Simulation summary

optB88-vdW//rev-vdW-DF2 run on the reaction HfCpCl2* → HfCpCl* + Cl* on Si-terminated HfSi(210) (axes b < c < a) (remark: the same calculation in rev-vdW-DF2 missed its lab check) finished: activation barrier relative to the adsorbed reactant = 0.66 eV
DFT-r2SCAN run on Ru [P63/mmc], ordered alloy with Hf on 1 of 16 Ru sites, neutral Ru15Hf cell of symmetry P-6m2, in tension along [0001], other stresses relaxed (remark: run without spin, though a magnetic state lies lower at the highest stress) finished: σ_true (tension, ε = 1%) = 4.95 GPa, σ_true (tension, ε = 2.5%) = 11.8 GPa, σ_true (tension, ε = 5%) = 21.7 GPa, σ_true (tension, ε = 7.5%) = 29.7 GPa, σ_true (tension, ε = 10%) = 33.9 GPa, σ_true (tension, ε = 12.5%) = 34.1 GPa
PBEsol ΔSCF on r2SCAN+rVV10 geometries run on bare TiN(100), surface Ti atom (bonded to 5 N, and to Si of the adsorbate; level with the adsorbate-free surface's top heavy atom) beside the adsorbed product of the step SiH4 → SiH3* + H*, coverage 0.86 per nm² (remark: its lab check passed, but had no case like this; the program warned about the relaxation's electronic state; its calibration, in a metal, may not carry over; the product may have lower forms) finished: Ti 2p3/2 core-level binding energy (CLBE, Fermi-level reference, aligned to one measured peak) = 454.80 eV
PBEsol on HSE06 geometries run on O4 Si1 Zr1 [I4_1/amd], La at the Zr position, net charge +1, spin quantum number 1, approx. C1 local symmetry (remark: the defect's images may have set the spin's place) finished: total spin-up minus spin-down population of the La atoms = 0.01 electrons, total spin-up minus spin-down population of the O atoms = 2.04 electrons, total spin-up minus spin-down population of the Si atoms = -0.02 electrons, total spin-up minus spin-down population of the Zr atoms = -0.04 electrons
r2SCAN with a full core hole run on amorphous In-Ga-Zn oxide (In:Ga:Zn = 4:2:3), O atom (neighbours Ga at 1.92 Å (which has 4 O), In at 2.03 Å (4 O), In at 2.11 Å (5 O), Zn at 2.38 Å (5 O)), defect-free, quenched sample 6, 1 eV broadening, energy scale calibrated to ZnO's measured peak (remark: such values missed their lab check; a learned potential made the glass) finished: E_onset (O K-edge, σ = 0.25 Mb) = 531.79 eV, O K-edge XAS centroid (528–548 eV) = 538.43 eV, oxygen K-edge absorption peak energy (1st of 2 peaks) = 533.5 eV, energy of the 2nd of 2 maxima in the oxygen K-edge X-ray absorption spectrum = 536.6 eV
DFT-HSE06 run on Ga1 N1, P-P pair (P_N–P_N), charge +1, spin 1/2, about Cs symmetry, nucleus: Ga with 4 N at 1.94 to 1.96 Å, 3.3 Å from the atom with the most spin, mean of 2 alike (remark: this charge is never the stable one; the isotropic part lacks core polarization) finished: smallest-magnitude principal value of the ⁶⁹Ga hyperfine tensor = -7.12 MHz, intermediate-magnitude principal value of the ⁶⁹Ga hyperfine tensor = -9.58 MHz, largest-magnitude principal value of the ⁶⁹Ga hyperfine tensor = -10.1 MHz
rev-vdW-DF2//r2SCAN+rVV10 run on alpha-AlF3 (01-12), 5-fold coordinated site, ligand transfer F* + AlCl(CH3)2 → Cl* + AlF(CH3)2, which hands Cl to a top Al atom (originally bonded to 5 F), 1.92 nm² surface cell (remark: not checked against measurements; the ligand ends on another atom) finished: reaction energy at infinite separation of both reactants and products = 0.11 eV
ωB97M-V//ωB97X-D3(BJ) run on mono-THF adduct Co(CO)2(NO)(thf) dissociating in the gas phase to Co(CO)2(NO) and free tetrahydrofuran, thf: tetrahydrofuran (remark: not checked against measurements; spin-contaminated) finished: D_0 = 0.75 eV
LAK on r2SCAN geometries run on amorphous GaZnO_x (Ga/Zn = 2/1), Ga atom (neighbours O at 1.81, 1.84 and 1.91 Å; H at 1.54 Å; nearest metal Zn at 3.03 Å; 1.54 Å from the defect) at an O vacancy holding one H (charge +1; as H on metal; the missing O was bonded to 2 Ga and 1 Zn; nearest metals Ga at 2.1 Å, Zn at 2.4 Å, Ga at 2.5 Å, Ga at 2.6 Å and Zn at 3.2 Å) (remark: such values missed their lab check; a learned potential made the glass) finished: ⁷¹Ga quadrupolar coupling constant C_Q = 26.6 MHz, quadrupole asymmetry parameter η = 0.45
rev-vdW-DF2 on r2SCAN+rVV10 geometries run on amorphous ZnSnO3, reaction Zn-O + HF → Zn-F + H-O of one molecule with one Zn-O bond, at one 1.93 Å bond picked as typical, with the attacked Zn bonded to 4 O, and the leaving O to 3 Zn and 1 Sn at angles of 110°, 119° and 126° to the bond (remark: the same calculation in r2SCAN+rVV10 missed its lab check on reaction energies; a learned potential made the glass; other bonds change too; the search is unsure in glasses with a metal; the molecule falls apart with no barrier; the attacked bond doesn't fully break) finished: energy of the product minus that of the free molecule plus the empty glass = -0.26 eV
PBEsol on HSE06 geometries run on sapphire (Al2O3), Zn-Zn pair (Zn_Al–Zn_Al), charge 0, spin 1, about Ci symmetry, nucleus: Zn with 6 O at 1.91 to 2.16 Å, part of the defect, 1.98 Å from the atom with the most spin, mean of 2 alike (remark: HSE06, which gave the structure, may spread the hole too far; the sign means little, as η is near 1) finished: quadrupole coupling constant of ⁶⁷Zn = -8.19 MHz
r2SCAN ΔSCF on r2SCAN+rVV10 geometries run on bare AlN(10-10), N atom (in C10H24N3W; bonded to 2 C and W, and to Al of the surface) of reacted W(NtBu)2(NMe2)2 (split into C10H24N3W (on Al and N) and C2H6N (on Al)), coverage 0.59 per nm² (remark: its lab check passed, but had no case like this; other products may be lower) finished: N 1s core ionization energy (relative to the vacuum level of the surface with no adsorbate, calibrated using one experimental peak) = 403.94 eV, N 1s core-level shift with respect to the substrate line = 2.83 eV, initial-state part of BE(N 1s) − BE(substrate N 1s) = 2.52 eV, final-state (screening) contribution to the N 1s binding energy shift from the substrate line = 0.31 eV
RPBE run on Ni, Nb–vacancy pair (Va_Ni–Nb_Ni), at the global minimum of its migration energy profile (remark: this method missed its lab check) finished: relaxation volume ΔV_rel = 1.6 Å^3
DD-PBE0 on r2SCAN geometries run on an extra Ag atom in amorphous Si2N2O, Fermi level at mid-gap (remark: not checked against measurements; a learned potential made the glass; the guest binds to a flaw of the glass in some cells) finished: q of the most stable charge state = 1 e
DFT-r2SCAN run on B2 Ti1 [P6/mmm], interstitial Ir diffusion (remark: not checked against measurements) finished: Em in the (001) plane = 1.73 eV, upper bound on the 3D migration barrier = 2.97 eV, energy of the true interstitial relative to the lowest-energy configuration, in which it occupies a host site = 1.25 eV, Em for the direct interstitial mechanism, solute never residing on a host site = 0.48 eV
r2SCAN + a Boltzmann size-effect model run on Co1 Si2 Y1 [Cmcm], monocrystalline with (011) top facet, current flow along [100], zero surface specularity (remark: not checked against measurements; its bulk resistivity comes from a calculation that missed its lab check) finished: 295 K resistivity of a square nanowire, 5 nm × 5 nm cross-section = 40.6 μΩ cm, 295 K resistivity of a square nanowire, 10 nm × 10 nm cross-section = 30.0 μΩ cm, 295 K resistivity of a square nanowire, 20 nm × 20 nm cross-section = 24.7 μΩ cm
r2SCAN+rVV10 run on Bi1 Sb1 Te3 [P2/m], N interstitial, chemically ordered alloy finished: closest nitrogen–antimony distance, charge state -1 = 2.07 Å
rev-vdW-DF2 run on bond-breaking step BH3* → BH2* + H* on chlorine-precovered iridium (111), 7.8 Cl nm⁻², surface cell area 1.03 nm² (remark: the search may have missed a lower arrangement of the layer; the saddle is mainly another motion than the bond's breaking; further bonds break past the saddle) finished: B–H distance in the transition state, breaking bond = 1.36 Å, magnitude of the TS imaginary frequency with the slab atoms held fixed = 288 1/cm, total net Bader charge of the adsorbed species in the TS geometry = 0.14 e, ZPVE correction to the forward barrier height = -0.03 eV
DFT-r2SCAN run on Hf1 N1 [Fm-3m], freestanding 0.61-nm-diameter nanowire oriented along the [111] direction, 20-atom Hf10N10 repeat unit, competing spin configuration, largest moment 0.2 μB, sum of moments 1.58 μB (remark: partly reconstructed from the ideal cut; magnetic here, unlike the bulk, perhaps spuriously) finished: E − E_ref per 20-atom cell (ref. = spin state with local moments up to 0.18 μB and a summed moment of 0.79 μB) = 0.076 eV
a mean-field microkinetic model on rev-vdW-DF2 (worse than guessing on published processes) run on thermal ALD of CuAl on Al/Cu-terminated η2-CuAl(001) (axes b < c < a) from [Cu(iPr-amd)]2, then Al(CH3)3, doses: 10 Pa for 2 s then 100 Pa for 10 s, with 5 s purges, iPr-amd: N,N'-diisopropylacetamidinate (remark: this model missed its lab check; growth from the precursor alone may be false; the precursor already loosens a ligand as it lands; the model has no sink for the precursor's carbon, so any that stays limits growth; saturation is unsure, as dense layers rebuild the surface; no growth of CuAl, with solid C favoured; that may be false, as this functional puts deposition too far uphill) finished: net number of Al atoms deposited per unit area per cycle at 100 °C = 0.00 atoms/nm², net number of Cu atoms deposited per unit area per cycle at 100 °C = 0.00 atoms/nm², net number of Al atoms deposited per unit area per cycle at 200 °C = 0.00 atoms/nm², net number of Cu atoms deposited per unit area per cycle at 200 °C = 0.00 atoms/nm²
PBEsol ΔSCF on r2SCAN+rVV10 geometries run on bare cubic TaN(100), distorted, Cl atom (bonded to Si) of intact adsorbed Si2Cl6, coverage 0.65 per nm² (remark: its lab check passed, but had no case like this; the thin slab distorts; the surface is metastable, as it has a lower form; partly dissociated, with a bond stretched by over 18%; the slab is probably too thin, so it may be 0.4 eV off; a charge-transfer final state, so the main line may lie higher) finished: Cl 2p3/2 core-level binding energy (CLBE, Fermi-level reference, aligned to one measured peak) = 199.74 eV
HISS run on P-site vacancy close to the Al2O3/InP(001) interface (In-terminated substrate), 4.9 Å into the InP from interface 2, the lower cation-terminated (001) face of InP against Al2O3, at a site bonded to 4 In (remark: one site in one model; a metastable level in HSE06; the same calculation in HSE06 missed its lab check) finished: trap energy ET − EV for the +3/+2 transition, with respect to the InP valence band = 0.64 eV, trap energy ET − EV for the +2/+1 transition, with respect to the InP valence band = 0.36 eV, trap energy ET − EV for the +1/0 transition, with respect to the InP valence band = 1.38 eV, trap energy ET − EV for the 0/-1 transition, with respect to the InP valence band = 1.25 eV
DFT-HSE06 run on α-NbO2 [I41/a], interstitial Cr (remark: this charge state isn't settled) finished: closest chromium–oxygen distance, charge state +6 = 1.95 Å, closest chromium–oxygen distance, charge state +4 = 1.95 Å, closest chromium–oxygen distance, charge state +3 = 1.97 Å, closest chromium–oxygen distance, charge state +1 = 2.00 Å, closest chromium–oxygen distance, charge state 0 = 1.94 Å
r2SCAN+rVV10 on rescaled r2SCAN geometries run on N1 Nb1 [P-6m2], fluorine trapped by the niobium vacancy (remark: not checked against measurements) finished: log10 of the vacancy concentration per host atom required to trap 50% of the F at 100 °C = -38.9, log10 of the vacancy concentration per host atom required to trap 50% of the F at 400 °C = -22.0, log10 of the vacancy concentration per host atom required to trap 50% of the F at 800 °C = -14.2
PBEsol ΔSCF on r2SCAN+rVV10 geometries run on bare monoclinic-phase HfO2 (001) substrate, F atom (bonded to W, and to 2 Hf of the surface; one of 2 alike) of intact adsorbed WF6, areal coverage of 0.95 per square nanometer (remark: not checked against measurements; the surface is metastable, as it has a lower form; at best metastable, as a reacted form is lower; a bond of the surface opens) finished: F 1s binding energy minus that of F bonded to W in gaseous WF6 = -1.46 eV
RPBE//rev-vdW-DF2 run on Mo(PF3)–MoSi2(110) adsorption system (tetragonal substrate, molybdenum/silicon surface termination) (remark: the same calculation in rev-vdW-DF2 missed its lab check; a ligand is bound by another atom than usual) finished: ΔEf [Mo(s), HF(g), PH3(g), H2(g) reference] = -0.35 eV
ωB97M-V/C-PCM//B3LYP-D4 run on wet-etch step in which aqueous F⁻ breaks the Si-O bond of the SiO2 cluster model SiF3-OSi(OH)3, 2 additional explicit H₂O, etchant at 1 mol L⁻¹, associative reaction path (remark: this method missed its lab check; the change with temperature is unreliable) finished: log10 of the pseudo-first-order Eyring rate constant per bond in s⁻¹ at 80 °C and 1 mol/L etchant = 5.3
HSE06 ΔSCF on r2SCAN+rVV10 geometries run on amorphous SiO2 with 4.1 OH groups/nm², C atom (in a molecule with no bond to the surface; bonded to 3 H and C; 0.7 Å below the adsorbate-free surface's top heavy atom; one of 2 alike) of intact adsorbed (3-aminopropyl)triethoxysilane, areal coverage of 0.69 per square nanometer (remark: not checked against measurements; one small patch, and a learned potential made the glass; the surface is metastable, as it has a lower form) finished: core-level C 1s binding-energy shift (relative to C bonded to 3 H and C in gaseous APTES) = -0.13 eV
B3LYP-D4/C-PCM run on second intermediate in the aqueous cleavage of the Si-O bond of Si(OH)2-O in the ring Si(OH)2O(SiH2O)3 (a cluster model of SiO2) by H2PO4⁻, 3 further explicit waters, etchant at 1 mol/L, associative path; at this point: adduct finished: length of the Si–O bond to the leaving group = 2.005 Å
DFT-PBEsol run on wurtzite GaN co-doped with Ca (16.7% of cation sites) and Zr (16.7% of cation sites), (0001) film, -2% biaxial strain, one Ga32Ca8Zr8N48 SQS, single-domain (remark: not checked against measurements) finished: piezoelectric tensor component e33 = 0.89 C/m², piezoelectric tensor component e31 = -0.71 C/m², piezoelectric tensor component e15 = -0.45 C/m², effective thin-film piezoelectric coefficient e31,f = -1.12 C/m²
DFT-r2SCAN run on Zn2SnO4 (P4122) with Ge/(Ge+Zn) = 3.12% (7.7×10²⁰ cm⁻³), periodic neutral impurity centers of point group 2, first coordination shell of 6 O, pristine r2SCAN lattice vectors, non-SOC calculation (remark: the same calculation in HSE06 missed its lab check; another form is close in energy, and other methods may prefer it) finished: optical effective mass along the c axis (undoped host, rigid bands, same electron concentration) = 0.465 m₀, m*_opt ⊥ c (undoped host, rigid bands, same n) = 0.474 m₀
optB86b-vdW run on bilayer of HfSSe (Se-Hf-S from the bottom) on HfSSe (S-Hf-Se from the bottom) in AbC CaB stacking, anion positions in capital letters, lowest atomic plane first (remark: not checked against measurements; sensitive to the choice of valence shells) finished: interlayer sliding energy measured from the AbC AbC registry = 84.28 meV per unit cell, interlayer spacing d (between the facing atomic planes) = 3.646 Å